Computed values

We ran r2SCAN meta-GGA on an O atom (bonded to 2 Ga and 1 Zn; 3.59 Å from the defect) at interstitial H (charge +1; as a hydroxyl; nearest metals Ga at 2.5 Å, Ga at 2.5 Å, Ga at 2.8 Å, Zn at 3.1 Å and Zn at 3.3 Å) in amorphous GaZnO_x (Ga/Zn = 5/1) (remark: such values missed their lab check; a learned potential made the glass) and found that its nuclear quadrupole coupling constant C_Q of ¹⁷O is 5.70 MHz and its electric field gradient asymmetry parameter is 0.40.